Calculated properties

the aqueous oxidation of the Si-H bond of Si(SiH3)F2-H (a cluster model of silicon) by peracetic acid with HF (3 additional explicit water molecules, 1 M preassociated etchant, stepwise oxidation) was studied in ωB97M-V/C-PCM//B3LYP-D4 (remark: this method missed its lab check; in ωB97M-V/SMD it lies below a neighboring minimum, so is no barrier from that side), where its first transition-state Gibbs energy referenced to infinitely separated reactants (silicon–oxygen bond formation and 3 hydrogen transfers, 25 °C) equals 43.0 kJ mol⁻¹. the aqueous cleavage of the B-O bond of BF2-OSi(OH)3 (a cluster model of borosilicate glass) by F⁻ with NH4⁺ (microsolvated by 3 additional H2O, c(preassociated etchant) = 1 mol/L, associative path) was studied in PBE0-D3(BJ)/SMD//B3LYP-D4 (remark: this method missed its lab check; no saddle was found, so a constrained structure stands in for it; in ωB97M-V/SMD it lies below a neighboring minimum, so is no barrier from that side), where its first transition-state Gibbs energy referenced to infinitely separated reactants (boron–oxygen bond formation and 2 hydrogen transfers, 25 °C) equals 5.9 kJ mol⁻¹. the aqueous cleavage of the Ge-Ge bond of GeH-Ge at a corner of a ten-atom cage cut from germanium and capped with H, as on a (111) face (a cluster model of germanium) by F⁻ (3 further explicit waters, etchant at 1 mol/L, direct path with no adduct) was studied in r2SCAN-D4/SMD//B3LYP-D4 (remark: this method missed its lab check; no saddle was found, so a constrained structure stands in for it), where its G_rel of the first TS (Ge-F forming, Ge-Ge breaking) at 25 °C, referenced to the free reactants equals 146.5 kJ mol⁻¹. Within ωB97M-V/C-PCM//B3LYP-D4, the aqueous cleavage of the Ge-O bond of Ge(OH)-OGeOH (a cluster model of GeO) by HF with H3O⁺ (3 further explicit waters, etchant at 1 mol/L, its parts already together, associative path) (remark: this method missed its lab check; no saddle was found, so a constrained structure stands in for it) is found to have a Gibbs energy of activation Δ‡G for TS1 measured from the isolated reactants (formation of the Ge-O bond, 25 °C) of 16.6 kJ mol⁻¹. Within r2SCAN-D4/SMD//B3LYP-D4, aqueous OH⁻ cleaving the Si-Si bond of SiF3-SiH2BH3⁻ (boron-doped Si, cluster model) (3 additional explicit water molecules, 1 M etchant, associative mechanism) (remark: this method missed its lab check; no saddle was found, so a constrained structure stands in for it; continuum solvation is poor at so high a charge) is found to have a Gibbs energy of activation for TS1 measured from the separated reactants (Si-O formation and H transfer, 25 °C) of 36.8 kJ mol⁻¹. Within r2SCAN-D4/SMD//B3LYP-D4, aq. HO2⁻ oxidation of Si(SiH3)F2-SiH3 (Si-Si bond, Si cluster model) (1 explicit waters beyond the reactants, c(etchant) = 1 mol/L, multistep oxidation) (remark: this method missed its lab check; no saddle was found, so a constrained structure stands in for it; with so few waters the separated reactants lie too high, so the etchant seems too reactive) is found to have a Gibbs energy of activation Δ‡G for TS1 measured from the isolated reactants (formation of the Si-O bond, 25 °C) of 20.2 kJ mol⁻¹. Within ωB97M-V/C-PCM//B3LYP-D4, the F⁻-mediated aqueous cleavage, with NH4⁺, of the Si-Si bond of SiHF-Si on a cage edge, in a ten-atom silicon cluster model capped with H mimicking a (100) face (microsolvated by 3 additional H2O, c(preassociated etchant) = 1 mol/L, associative path) (remark: this method missed its lab check; no saddle was found, so a constrained structure stands in for it) is found to have a Gibbs energy of activation Δ‡G for TS1 measured from the isolated reactants (formation of the Si-F bond, 25 °C) of 36.3 kJ mol⁻¹. the aqueous oxidation of the Ga-P bond of GaCl2(H2O)-PH2 (a cluster model of GaP) by H2O2 (3 further explicit waters, etchant at 1 mol/L, multistep oxidation) was studied in r2SCAN-D4/SMD//B3LYP-D4 (remark: this method missed its lab check; includes the metal's uptake of water; the metal may hold too few waters), where its Gibbs free energy of the first transition state (H transfer) relative to the separated reactants at 25 °C equals 41.6 kJ mol⁻¹, its Gibbs free energy of Int-1 referenced to reactants at infinite separation, bond whole, no new group besides water on the metal, T = 25 °C equals 8.1 kJ mol⁻¹, its Gibbs free energy of TS2 (Ga–O bond formation and 3 H transfers) relative to the separated reactants at 25 °C equals 40.3 kJ mol⁻¹, its Gibbs free energy of the second intermediate (bond intact, new non-water ligand on the metal) relative to the separated reactants at 25 °C equals 6.0 kJ mol⁻¹ and its ΔG of TS3 relative to separated reactants (P–O formation, Ga–P and O–O scission, H transfer, 25 °C) equals 36.6 kJ mol⁻¹. Within ωB97M-V/C-PCM//B3LYP-D4, the aqueous GeH2(OH)-SeGeH3 + HCl reaction (Ge–Se cleavage, GeSe cluster model) (microsolvated by 3 additional H2O, c(preassociated etchant) = 1 mol/L, associative path) (remark: this method missed its lab check; no saddle was found, so a constrained structure stands in for it) is found to have a Gibbs energy of activation Δ‡G for TS1 measured from the isolated reactants (formation of the Ge-Cl bond, 25 °C) of 41.0 kJ mol⁻¹. Within PBE0-D3(BJ)/SMD//B3LYP-D4, the oxidation of the Ge–H bond in the Ge cluster model Ge(GeH3)(OH)2-H by H2O2 in aqueous solution (3 extra explicit H2O, [etchant] = 1 M, multistep oxidation pathway) (remark: this method missed its lab check; in ωB97M-V/SMD it lies below a neighboring minimum, so is no barrier from that side) is found to have a first transition-state Gibbs energy referenced to infinitely separated reactants (germanium–oxygen bond formation and 2 hydrogen transfers, 25 °C) of 79.2 kJ mol⁻¹. F⁻-induced Ge–Si bond scission in the SiGe model cluster GeH2(SiH3)-SiH3 in water (6 extra explicit H2O, [etchant] = 1 M, direct route, no adduct) was studied in ωB97M-V/SMD//B3LYP-D4 (remark: this method missed its lab check; no saddle was found, so a constrained structure stands in for it), where its ΔG‡ of the first step (concerted Ge–F formation and Ge–Si cleavage) measured from the separated reactants at 25 °C equals 158.8 kJ mol⁻¹ and its ΔG(separated reactants → transition state 2) for forming the Ge–O bond at 25 °C equals 161.0 kJ mol⁻¹. Within PBE0-D3(BJ)/SMD//B3LYP-D4, the aqueous cleavage of the Si-O bond of SiF3-OSiH3 (a cluster model of SiO2) by H3PO4 (2 further explicit waters, etchant at 1 mol/L, associative path) (remark: this method missed its lab check; in ωB97M-V/SMD it lies below a neighboring minimum, so is no barrier from that side) is found to have a Gibbs energy of activation Δ‡G for TS1 measured from the isolated reactants (formation of the Si-O bond, 25 °C) of 27.2 kJ mol⁻¹ and a Gibbs free energy of TS3 (H transfer) relative to the separated reactants at 25 °C of 23.7 kJ mol⁻¹. the aqueous oxidation of the Si-Si bond of SiH-Si under the dimer of a nine-atom cage cut from Si(100) and capped with H (a cluster model of silicon) by peracetic acid (3 extra explicit H2O, [etchant] = 1 M, multistep oxidation pathway) was studied in ωB97M-V/SMD//B3LYP-D4 (remark: this method missed its lab check; no saddle was found, so a constrained structure stands in for it), where its Gibbs energy of activation Δ‡G for TS1 measured from the isolated reactants (formation of the Si-O bond, 25 °C) equals 88.0 kJ mol⁻¹. Within ωB97M-V/SMD//B3LYP-D4, aqueous Si-Cl bond hydrolysis in the halogen-etched Si model cluster Si(SiH3)3-Cl (pure water, 2 explicit water molecules added, via the associative pathway) (remark: this method missed its lab check; no saddle was found, so a constrained structure stands in for it) is found to have a Gibbs energy of activation Δ‡G for TS1 measured from the isolated reactants (formation of the Si-O bond, 25 °C) of 23.3 kJ mol⁻¹. Within PBE0-D3(BJ)/SMD//B3LYP-D4, the aqueous cleavage of the Si-O bond of Si(OH)F2-OH by HF with H3O⁺ (3 further explicit waters, etchant at 1 mol/L, its parts already together, associative path) (remark: this method missed its lab check) is found to have a Gibbs energy of activation for TS1 measured from the separated reactants (Si-F formation and H transfer, 25 °C) of 48.0 kJ mol⁻¹, a ΔG(INT1, adduct) at 25 °C relative to separated reactants of 23.4 kJ mol⁻¹ and a ΔG of the second intermediate vs. separated reactants (adduct, 25 °C) of 10.8 kJ mol⁻¹. F⁻-induced Si–O bond scission in the SiO2 model cluster Si(OSiH3)F2-OSiH3 in water (2 additional explicit water molecules, 1 M etchant, associative mechanism) was studied in PBE0-D3(BJ)/SMD//B3LYP-D4 (remark: this method missed its lab check; no saddle was found, so a constrained structure stands in for it; in ωB97M-V/SMD it lies below a neighboring minimum, so is no barrier from that side), where its Gibbs energy of activation Δ‡G for TS1 measured from the isolated reactants (formation of the Si-F bond, 25 °C) equals 34.9 kJ mol⁻¹. the aqueous cleavage of the B-N bond of B(NH2)(OH)-NHB(NH2)2 (a cluster model of boron nitride) by water (3 further explicit waters, in pure water, associative path) was studied in PBE0-D3(BJ)/SMD//B3LYP-D4 (remark: this method missed its lab check; in ωB97M-V/SMD it lies below a neighboring minimum, so is no barrier from that side), where its Gibbs energy of activation Δ‡G for TS1 measured from the isolated reactants (formation of the B-O bond, 25 °C) equals 73.4 kJ mol⁻¹ and its Gibbs free energy of TS3 (H transfer) relative to the separated reactants at 25 °C equals 22.3 kJ mol⁻¹. Within ωB97M-V/C-PCM//B3LYP-D4, the H3PO4-assisted aqueous hydrolysis of the Si-Si bond of Si(OH)F-Si on a cage edge, in a ten-atom silicon cluster model capped with H mimicking a (100) face (3 additional explicit water molecules, 1 M etchant, associative mechanism) (remark: this method missed its lab check; in ωB97M-V/SMD it lies below a neighboring minimum, so is no barrier from that side) is found to have a Gibbs energy of activation for TS1 measured from the separated reactants (Si-O formation and H transfer, 25 °C) of 88.8 kJ mol⁻¹. the Si-H cleavage reaction between the HF2⁻ anion and the native oxide layer on Si in aqueous media (cluster model: Si(OSiH3)(SiH3)2-H) (3 additional explicit water molecules, 1 M etchant, associative mechanism) was studied in r2SCAN-D4/SMD//B3LYP-D4 (remark: this method missed its lab check; no saddle was found, so a constrained structure stands in for it), where its Gibbs energy of activation Δ‡G for TS1 measured from the isolated reactants (formation of the Si-F bond, 25 °C) equals 31.9 kJ mol⁻¹. the Ge(GeH3)(OH)F-GeH3 + HF reaction in water (Ge-Ge cleavage, Ge cluster model) (3 additional explicit water molecules, 1 M etchant, associative mechanism) was studied in ωB97M-V/C-PCM//B3LYP-D4 (remark: this method missed its lab check; in ωB97M-V/SMD it lies below a neighboring minimum, so is no barrier from that side), where its Gibbs energy of activation for TS1 measured from the separated reactants (Ge-F formation and H transfer, 25 °C) equals 30.1 kJ mol⁻¹ and its Gibbs free energy of TS3 (H transfer) relative to the separated reactants at 25 °C equals 134.0 kJ mol⁻¹. Si-C bond oxidation by H2SO5(aq) (low-k organosilicate, cluster model Si(OH)2F-CH3) (3 additional explicit water molecules, 1 M preassociated etchant, stepwise oxidation) was studied in r2SCAN-D4/SMD//B3LYP-D4 (remark: this method missed its lab check; in ωB97M-V/SMD it lies below a neighboring minimum, so is no barrier from that side), where its first transition-state Gibbs energy referenced to infinitely separated reactants (silicon–oxygen bond formation and 2 hydrogen transfers, 25 °C) equals 48.1 kJ mol⁻¹. Within ωB97M-V/C-PCM//B3LYP-D4, the aqueous SiF2O(SiH2O) + H3PO4 ring-opening reaction (Si–O scission at SiF2-O, cluster model of strained SiO2) (3 additional explicit water molecules, 1 M etchant, associative mechanism) (remark: this method missed its lab check; no saddle was found, so a constrained structure stands in for it) is found to have a Gibbs energy of activation Δ‡G for TS1 measured from the isolated reactants (formation of the Si-O bond, 25 °C) of 35.0 kJ mol⁻¹. Within ωB97M-V/C-PCM//B3LYP-D4, the aqueous cleavage of the Sn-O bond of Sn(CH3)(OH)2-OSn(OH)2CH3 (a cluster model of a tin-oxo resist) by acetic acid (3 further explicit waters, etchant at 1 mol/L, a path on which the metal first binds the new group) (remark: this method missed its lab check; the vibrations don't confirm a saddle; includes the metal's uptake of water; the metal may hold too few waters; forms with a further bridge, which can be much lower, were left out) is found to have a Gibbs energy of activation for TS1 measured from the separated reactants (Sn-O formation and H transfer, 25 °C) of -18.0 kJ mol⁻¹. Within DLPNO-CCSD(T)/CBS//B3LYP-D4 plus ωB97M-V/SMD solvation, the rupture of the Si–N linkage of SiF3–N(SiH3)2 (a molecular model of silicon nitride) on reaction with the F⁻ ion in water (2 additional explicit water molecules, 1 M etchant, associative mechanism) (remark: this method missed its lab check; no saddle was found, so a constrained structure stands in for it) is found to have a Gibbs energy of activation Δ‡G for TS1 measured from the isolated reactants (formation of the Si-F bond, 25 °C) of 34.7 kJ mol⁻¹. Within ωB97M-V/SMD//B3LYP-D4, the Ge-Ge bond rupture of GeH-Ge under attack by HF2⁻ in aqueous solution, at a corner of a ten-atom cage of germanium with H caps, as on a (111) face (cluster model) (3 extra explicit H2O, [etchant] = 1 M, direct route, no adduct) (remark: this method missed its lab check; no saddle was found, so a constrained structure stands in for it) is found to have a ΔG_TS1 relative to infinitely separated reactants (Ge-F made, Ge-Ge broken, 2 H transferred), 25 °C of 148.3 kJ mol⁻¹. the aqueous Ga(OH)2(H2O)-PH2 + HBr reaction (Ga–P cleavage, GaP cluster model) (via initial addition of the incoming ligand to the metal, 1 M etchant as a preformed complex, 3 added explicit waters) was studied in r2SCAN-D4/SMD//B3LYP-D4 (remark: this method missed its lab check; the vibrations don't confirm a saddle; includes the metal's uptake of water; the metal may hold too few waters), where its Gibbs energy of activation Δ‡G for TS1 measured from the isolated reactants (formation of the Ga-Br bond, 25 °C) equals -17.2 kJ mol⁻¹. Within r2SCAN-D4/SMD//B3LYP-D4, aqueous HF/HCl etching of the B–O bond of BF2-OSi(OH)3 (borosilicate glass cluster model) (microsolvated by 3 additional H2O, c(preassociated etchant) = 1 mol/L, associative path) (remark: this method missed its lab check; no saddle was found, so a constrained structure stands in for it) is found to have a Gibbs energy of activation for TS1 measured from the separated reactants (B-F formation and H transfer, 25 °C) of 12.1 kJ mol⁻¹ and a G(TS3, B-O breaking) − ΣG(isolated reactants) at 25 °C of 34.9 kJ mol⁻¹. the Hf-O bond-breaking reaction in wet etching of Hf silicate by aqueous HCl (cluster model Hf(OH)3-OSi(OH)3) (via initial addition of the incoming ligand to the metal, 1 M etchant as a preformed complex, 3 added explicit waters) was studied in LC-ωPBE-D3(BJ)/SMD//B3LYP-D4 (remark: this method missed its lab check; includes the metal's uptake of water; the metal may hold too few waters; forms with a further bridge, which can be much lower, were left out), where its Gibbs energy of activation Δ‡G for TS1 measured from the isolated reactants (formation of the Hf-Cl bond, 25 °C) equals -44.5 kJ mol⁻¹ and its G(TS3, Hf-O breaking) − ΣG(isolated reactants) at 25 °C equals -14.7 kJ mol⁻¹. Within DLPNO-CCSD(T)/CBS//B3LYP-D4 plus ωB97M-V/SMD solvation, the aqueous cleavage of the Si-N bond of SiF3-NHCH3 (a cluster model of SiCN) by water (3 further explicit waters, in pure water, associative path) (remark: this method missed its lab check; in ωB97M-V/SMD it lies below a neighboring minimum, so is no barrier from that side) is found to have a Gibbs energy of activation Δ‡G for TS1 measured from the isolated reactants (formation of the Si-O bond, 25 °C) of 26.2 kJ mol⁻¹ and a free energy of the third transition state (2 hydrogen transfers) relative to the isolated reactants at 25 °C of 28.0 kJ mol⁻¹. Within ωB97M-V/C-PCM//B3LYP-D4, the H3O⁺-assisted cleavage of the Si–N bond of Si(NH2)3-NHSiF3 (a Si3N4 model cluster) by HF in water (microsolvated by 3 additional H2O, c(preassociated etchant) = 1 mol/L, associative path) (remark: this method missed its lab check; no saddle was found, so a constrained structure stands in for it) is found to have a first transition-state Gibbs energy referenced to infinitely separated reactants (silicon–fluorine bond formation and 2 hydrogen transfers, 25 °C) of -16.7 kJ mol⁻¹. the aqueous cleavage of the Ge-Ge bond of GeH3-GeH3 (a cluster model of germanium) by F⁻ with NH4⁺ (3 additional explicit water molecules, 1 M preassociated etchant, direct pathway without adduct formation) was studied in ωB97M-V/SMD//B3LYP-D4 (remark: this method missed its lab check; no saddle was found, so a constrained structure stands in for it), where its G_rel of the first TS (Ge-F forming, Ge-Ge breaking) at 25 °C, referenced to the free reactants equals 136.8 kJ mol⁻¹ and its ΔG(separated reactants → transition state 2) for forming the Ge–O bond at 25 °C equals 135.9 kJ mol⁻¹. the Ge-Ge bond of the germanium cluster model Ge(GeH3)2(OH)-GeH3 undergoing oxidation by H2O2 plus F⁻ in aqueous solution (3 additional explicit water molecules, 1 M preassociated etchant, stepwise oxidation) was studied in LC-ωPBE-D3(BJ)/SMD//B3LYP-D4 (remark: this method missed its lab check; in ωB97M-V/SMD it lies below a neighboring minimum, so is no barrier from that side), where its first transition-state Gibbs energy referenced to infinitely separated reactants (germanium–oxygen bond formation and 2 hydrogen transfers, 25 °C) equals 63.2 kJ mol⁻¹.